DFT results

Crystal	Space group	System	Method	Remark	Result
yttrium aluminum garnet (Y3Al5O12)	-	interstitial tantalum	DFT-HSE06	a lower state may be missing; this method missed its lab check	maximum stable charge state, q_max 5 e; lowest stable net charge -1 e
B3 AlP	-	substitutional boron impurity at the phosphorus site	DD-RSH-CAM	a further charge may be stable	maximum stable charge state, q_max 0.00 e; lowest stable net charge -2 e
GaN	-	substitutional antimony impurity at the gallium site	DFT-HSE06	a further charge may be stable	maximum stable charge state, q_max 2 e; lowest stable net charge 0.00 e
3C-SiC	F-43m, cubic	interstitial platinum	DD-RSH-CAM	a lower state may be missing; a further charge may be stable; this method missed its lab check	maximum stable charge state, q_max 2 e; lowest stable net charge 0.00 e
zinc-blende Ge0.5Si0.5	-	substitutional nickel impurity at the germanium site	DFT-HSE06	a further charge may be stable; this method missed its lab check	maximum stable charge state, q_max 0.00 e
tetragonal BaTiO3	P4mm	As on Ti's site	DFT-HSE06	the perfect host is probably unstable at 0 K; this method missed its lab check	maximum stable charge state, q_max 1 e; lowest stable net charge -1 e
hexagonal La2O3	P-3m1, trigonal	substitutional rhodium impurity at the lanthanum site	r²SCAN with HSE06 band edges	a charge may not be stable; the carriers may be the host's own	maximum stable charge state, q_max 6 e
rutile GeO2	P4_2/mnm, tetragonal	substitutional hafnium impurity at the germanium site	DD-RSH-CAM	a further charge may be stable	maximum stable charge state, q_max 2 e; lowest stable net charge 0.00 e
C on N's site in free-standing monolayer ZrNCl (β)	-	-	dielectric-dependent range-separated hybrid r²SCAN	a further charge may be stable	highest thermodynamically stable charge state 2 e; lower end of the range of stable charges -1 e
AlN	-	interstitial hydrogen	DFT-HSE06	-	maximum stable charge state, q_max 1 e; lowest stable net charge -1 e
rhombohedral YOF	R-3m	interstitial Cu	r²SCAN with HSE06 band edges	a lower state may be missing; the carriers may be the host's own; a charge may not be stable; a further charge may be stable	maximum stable charge state, q_max 3 e
InN	-	interstitial tantalum	DFT-HSE06	a lower state may be missing; a further charge may be stable; the guest may have taken a host atom's site; this method missed its lab check	maximum stable charge state, q_max 5 e
rhombohedral Bi2Te3	R-3m	interstitial C	DFT-HSE06	a lower state may be missing; a charge may not be stable; this method missed its lab check	maximum stable charge state, q_max 4 e
MgAl2O4 spinel	Fd-3m	Hf on Al's site	r²SCAN with HSE06 band edges	a further charge may be stable; this method missed its lab check	maximum stable charge state, q_max 1 e; lowest stable net charge 0.00 e
CuAu-I Ga0.5Al0.5As	-	interstitial hydrogen, an ordered alloy	r²SCAN with HSE06 band edges	a lower state may be missing	maximum stable charge state, q_max 1 e; lowest stable net charge -1 e
cubic In2O3	-	interstitial magnesium	DFT-HSE06	a further charge may be stable; a lower state may be missing; this method missed its lab check	maximum stable charge state, q_max 2 e; lowest stable net charge 0.00 e
HfO2	Pca2_1, orthorhombic	interstitial silicon	DD-RSH-CAM	a lower state may be missing; a further charge may be stable; this method missed its lab check	maximum stable charge state, q_max 4 e
beta-MoSi2	-	interstitial copper	r²SCAN with HSE06 band edges	a lower state may be missing; this method missed its lab check	maximum stable charge state, q_max 1 e; lowest stable net charge 0.00 e
ordered Ge0.25Si0.75	P-4m2, tetragonal	substitutional antimony impurity at the germanium site, an ordered alloy	DD-RSH-CAM	a further charge may be stable; this method missed its lab check	maximum stable charge state, q_max 1 e; lowest stable net charge 0.00 e
ZnInGaO4	R3m	W on In's site	DFT-HSE06	a further charge may be stable	maximum stable charge state, q_max 3 e; lowest stable net charge 0.00 e
ordered In0.125Al0.875N	Cm, monoclinic	substitutional tantalum impurity at the indium site, an ordered alloy	DD-RSH-CAM	-	maximum stable charge state, q_max 2 e
Ta3N5	Cmcm, orthorhombic	substitutional chlorine impurity at the nitrogen site, on the 8f site with 3 Ta neighbours at a mean 2.01 Å	DFT-HSE06	a further charge may be stable	maximum stable charge state, q_max 2 e; lowest stable net charge 0.00 e
Se-site F in free-standing 2H-WSe2 single layer	-	-	dielectric-dependent range-separated hybrid r²SCAN	-	highest thermodynamically stable charge state 1 e; lower end of the range of stable charges -1 e
3R-MoS2	R3m, rhombohedral	substitutional sodium impurity at the molybdenum site	DD-RSH-CAM	-	maximum stable charge state, q_max 0.00 e